[DFT (r2SCAN)] cubic Sc3In(111): electron work function = 3.8 eV
[r2SCAN+rVV10] Ge1 In4 Sb2 Te1 (I-42m): D_calc = 5.59 g/cm^3, energy relative to competing phases = 6 meV per atom, atomisation energy per atom = 3.03 eV/atom
[DFT (r2SCAN)] As3 Ba3 Nb1 O1 (Pnma): shear elastic modulus = 17 GPa, E-modulus = 45 GPa
[Boltzmann equation in the hybrid HSE06] chalcopyrite CuAlS2, temperature: 300: average lattice thermal conductivity at 300 K (HSE06) = 6.06 W/m·K, HSE06 Boltzmann-transport lattice thermal conductivity κl along the poorest-conducting direction at 300 K = 6.03 W/m·K, ratio of κL along the most conductive direction to that along the least conductive at 300 K (Boltzmann transport, HSE06) = 1.02, HSE06-BTE average phonon linewidth normalized by frequency at 300 K = 2.58 %, coherence (tunnelling) conductivity normalised to total κL at 300 K (HSE06 + BTE) = 2.22 %
[DFT (r2SCAN)] PrCrB4 (Pbam): cell volume per atom = 11 Å³/atom
[r2SCAN+rVV10] Ge2 In1 La2(100) (P4/mbm): surface formation energy = 1.0 J m⁻²
[r2SCAN+U] Cu3Mg(OH)6Cl2 (R-3m) (remark: the magnetic order is undecided): net magnetization = 0.0 μ_B/atom
[strained cells' levels (r2SCAN, without spin-orbit coupling)] Al1 C1 O1 Sc1 (R-3m), temperature: 600, bands: hse06, carriers: electrons, doping: 19: electron deformation potential = 2.3 eV
[PBEsol+U+V] Ni1 O6 Rh1 Te1 (P42nm), element: Rh: average U value from linear response theory = 6.29 eV, linear-response inter-site V averaged over the ligands = 1.31 eV, d-orbital contribution to the valence band maximum from PBEsol+U+V = 13 %
[MPB, on r2SCAN with the gap of HSE06] ordered SrZr0.25Ti0.75O3 (I4mm): minimum wavelength for anomalous GVD in a waveguide = 669 nm
[PBEsol, from the optical spectrum] Sc1 Tb1 Te1 (P4/nmm), wavelength: 633, thickness: 10: ωp,intra = 2.94 eV
[DFT (r2SCAN)] Te3 Zr2(131) (C2/m): electron work function = 4.0 eV
[DFT (r2SCAN)] Ag2 F6 In1 (P321): cell volume per atom = 15 Å³/atom
[DFT (r2SCAN)] Ga1 Nb1 Zr1 (I4/mmm): formation energy = -0.5 eV/atom
[Boltzmann equation in r2SCAN+U] Mn1 O5 V2 (Cmcm), temperature: 300 (remark: without scattering by spins): isotropically averaged lattice contribution to the thermal conductivity at 300 K (DFT+U, r2SCAN functional) = 4.18 W/m·K, lattice thermal conductivity along the least conductive direction at 300 K (BTE, r2SCAN+U) = 2.97 W/m·K, r2SCAN+U Boltzmann-transport phonon thermal conductivity anisotropy factor (highest/lowest direction) at T = 300 K = 1.78
[r2SCAN+rVV10] Ge2 Se3 (R-3m): transport spin polarisation Pt (negative for minority spin) = 0.00 %, √⟨v_F²⟩ = 5.26 10⁵ m/s, min. plasma freq. over all directions = 2.79 eV, resistivity–mean free path product = 20.0 10⁻¹⁶ Ω m², best-axis ρλ product = 17.4 10⁻¹⁶ Ω m², ρλ along the worst axis = 29.1 10⁻¹⁶ Ω m²
[r2SCAN+U] zircon GdVO4: D_calc = 5.48 g/cm^3, energy relative to competing phases = -204 meV per atom [measured: density = 5.47 g/cm³ (single crystal)]
[DFT (r2SCAN)] F6 Ni2 Sr1 (P-31m): B0 = 79 GPa
[DFT (r2SCAN)] Cu2 Pt5 Sn1 (P4/mmm): D_calc = 17.07 g/cm^3, energy relative to competing phases = 48 meV per atom, atomisation energy per atom = 5.15 eV/atom, D(EF) = 0.86 per eV per atom
[the Bethe-Salpeter equation for an X-ray absorption spectrum (on r2SCAN's bands)] Al2 O7 Rb2 Sb2 (P-3m1) (remark: at one of O's 2 sites): Bethe–Salpeter O 1s photoabsorption cross section at the lowest-energy peak = 1.82 Mb
[r2SCAN, at 300 K with vibrations] NbMnPd6 (P4/mmm): equilibrium volume at 300 K (r2SCAN + phonons) = 15.33 Å³/atom
[DFT (r2SCAN)] Sr3MoN4 (C2/c): κL along a at 300 K (BTE, r2SCAN) = 1.66 W/m·K, b-axis κl at T = 300 K obtained by solving the BTE with the r²SCAN functional = 1.65 W/m·K, lattice thermal conductivity along the c axis at 300 K (BTE, r2SCAN) = 2.09 W/m·K, mean free path above which phonons carry half of the heat at 300 K (Boltzmann transport, r²SCAN) = 37.7 nm, isotropic average of the lattice thermal conductivity tensor at 300 K without isotopic disorder (phonon Boltzmann equation, r2SCAN meta-GGA) = 1.80 W/m·K, τ_4ph⁻¹/τ_tot⁻¹ for heat-carrying modes (r2SCAN-BTE, T = 300 K) = 8.0 %
[DFT (PBEsol)] Co2 Mg1 Mn2 O8 (Imm2), temperature: 300 (remark: without scattering by spins): largest eigenvalue of the κl tensor at 300 K (Peierls–Boltzmann equation, DFT-PBEsol) = 35.86 W/m·K, directionally averaged isotopically pure lattice thermal conductivity κ_lat at 300 K from the Boltzmann transport equation with the PBEsol functional = 33.77 W/m·K, lattice thermal conductivity along the a axis at 300 K from the Boltzmann transport equation with the PBEsol functional = 33.51 W/m·K, κph,b (300 K, PBEsol BTE) = 35.86 W/m·K, κL along the c axis at 300 K from the phonon BTE with PBEsol = 31.48 W/m·K
[r2SCAN, Reuss's bound at 300 K] Sc3ZrB8 (P6/mmm): bulk modulus in the Reuss approximation at T = 300 K from the r2SCAN meta-GGA = 197.7 GPa